Simulation summary

| crystal | symmetry | system | functional | result |
|---|---|---|---|---|
| rhombohedral Ga₂STe₂ | R3̄m | - | HSE12s | theoretical E_gap 0.00 eV |
| hexagonal N₈Nb₅Ta₃ | P6̄m2 | P6̄m2-ordered, unlike-pair fraction 6% | MACE-MPA-0 (machine-learned potential) | cell volume per atom 10.9 Å^3/atom |